Calculated properties

At the ωB97M-V/SMD//B3LYP-D4 level, the second transition state in the aqueous cleavage of the In-O bond of In(OH)2(H2O)-OIn(OH)2(H2O) (a cluster model of In2O3) by acetic acid (3 further explicit waters, etchant at 1 mol/L, a path on which the metal first binds the new group; at this point: In-O forms) shows an In-O Wiberg bond order (bond to the leaving group) of 0.42, an IAO-derived charge of the indium center of 1.53 e, an IAO charge q(O) of the leaving atom of -0.90 e and a Wiberg bond order (WBO) of the forming indium–oxygen bond of 0.16.